{"formula": "CrNi2Al3", "sg": "P4/mmm", "xc": "r2SCAN meta-GGA", "remark": "not the ground state", "calculated band gap [eV]": 0.0}
{"formula": "CsKNaSb", "sg": "P-3m1", "xc": "r²SCAN0", "calculated band gap [eV]": 1.8}